Simulation summary

At the r2SCAN level, P8TeSe11 in P1 shows a theoretical smallest direct gap of 1.843 eV.